| Compound | Symmetry | Case | Functional | Remark | Pair binding energy (energy cost of separating the pair) for Lu_Hf⁻ + N_O⁴⁺ -> (Lu_Hf–N_O)³⁺ [eV] |
|---|---|---|---|---|---|
| monoclinic HfO2 | P21/c, No. 14 | complex formed by a Lu substitutional on Hf and a N substitutional on O (Lu_Hf–N_O) | PBE0 | the host may rearrange around Lu_Hf–N_O(+3) | 1.16 |